Calculated properties

| crystal | space group | case | theory | remark | result | lab value |
|---|---|---|---|---|---|---|
| monoclinic Bi5Ga2O12 | C2/m | - | DFT (r2SCAN) | - | density 8.91 g/cm³; energy above competing phases 61 meV/atom; cohesive energy 4.05 eV/atom; states at Fermi level 0.33 per eV per atom | - |
| orthorhombic GeO2 | Pbca | - | r²SCAN+rVV10 | - | energy of formation -1.8 eV per atom | GeO2 (phase not stated): formation enthalpy = -535 kJ/mol, or -1.85 eV/atom |
| WMn2B4 | Immm | - | DFT (PBEsol) | - | volume 8 Å³ per atom | - |
| tetragonal LiTa3Ru4 | I4/mmm | - | DFT (r2SCAN) | - | density 13.27 g/cm³; energy above competing phases -72 meV/atom; cohesive energy 6.79 eV/atom; states at Fermi level 0.22 per eV per atom | - |
| rhombohedral CsRhGeSe2S2 | R3 | - | hybrid DFT (HSE06) | - | calculated band gap 2.0 eV | - |
| monoclinic Sc4Hf3S12 | C2/m | - | r²SCAN+D4 | - | energy of formation -2.0 eV per atom | - |
| Zn2InPN4 | Pmn21 | - | hybrid DFT (HSE06) | - | net moment 0.0 μB per atom | - |
| trigonal Li2HoYTe4 | P-3m1 | (01-13) surface plane | r²SCAN+rVV10 | - | surface energy 0.6 J/m² | - |
| orthorhombic SrMn2O8 | Fddd | - | r²SCAN+U | - | calculated least direct gap 2.04 eV | - |
| NaLi3TiTeSe3 | P212121 | (210) surface | r²SCAN+rVV10 | perhaps lowered by a distortion | surface energy 0.3 J/m² | - |
| tetragonal AgZnAuSiS4 | I-4 | (211) surface plane | r²SCAN+rVV10 | - | surface energy 0.5 J/m² | - |
| VMo7Ge6Si10 | Pmma | - | DFT (r2SCAN) | - | volume 14 Å³ per atom | - |